Computed values

We ran PBEsol on SnGeTe2 [Cm] and found that its lowest optical phonon at the zone centre (negative if imaginary) is 36.00 cm⁻¹.